| crystal | symmetry | system | theory | result |
|---|---|---|---|---|
| MgHgCdTe3 | P3m1, #156 | - | PBE0 | calculated width of the largest electronic gap close to E_F 1.671 eV; calculated highest occupied to lowest unoccupied eigenvalue gap 1.671 eV |
| AlB4P3As2 | R3m | Sb substituting for P (site 1 of 3), 1 in 12 | DFT-r2SCAN | calculated width of the largest electronic gap close to E_F 0.632 eV; calculated highest occupied to lowest unoccupied eigenvalue gap 0.632 eV |
| Na2LaBiTe4 | P2/m | neutral La-on-Na antisite (site 2 of 2), 32-atom cell | r2SCAN+D4 | calculated width of the largest electronic gap close to E_F 1.723 eV; calculated highest occupied to lowest unoccupied eigenvalue gap 0.000 eV |
| AuPS2 | - | point defect V_P^{×} in a sheet, simulation box of 32 atoms | DFT-PBEsol | calculated width of the largest electronic gap close to E_F 0.990 eV; calculated highest occupied to lowest unoccupied eigenvalue gap 0.088 eV |
| Sr3ScRhO6 | R-3c, #167 | point defect La_Sr, sublattice concentration 1/12 | B3LYP | calculated width of the largest electronic gap close to E_F 2.666 eV; calculated highest occupied to lowest unoccupied eigenvalue gap 0.496 eV; net μ_spin per cell 1 Bohr magnetons; maximum local spin moment 0.362 Bohr magnetons |
| LaY3O6 | R3, #146 | point defect Li_i^{×}, simulation box of 30 atoms | revPBE0 | calculated width of the largest electronic gap close to E_F 4.328 eV; calculated highest occupied to lowest unoccupied eigenvalue gap 2.103 eV; net μ_spin per cell 1 Bohr magnetons; maximum local spin moment 0.084 Bohr magnetons |
| Ba2AuO2I | R-3m | - | DFT (LDA) | calculated width of the largest electronic gap close to E_F 2.125 eV; calculated highest occupied to lowest unoccupied eigenvalue gap 2.125 eV |
| VAl2Cl8 | C2/c, #15 | neutral interstitial vanadium, simulation box of 44 atoms | HSE06+D3(BJ) | calculated width of the largest electronic gap close to E_F 2.681 eV; calculated highest occupied to lowest unoccupied eigenvalue gap 2.681 eV; net μ_spin per cell 11 Bohr magnetons; maximum local spin moment 2.631 Bohr magnetons |